We ran PET-OMat-S (machine-learned potential) on C1 Si8 Sn3 (space group C222) and found that its volume is 21.4 Å³/atom.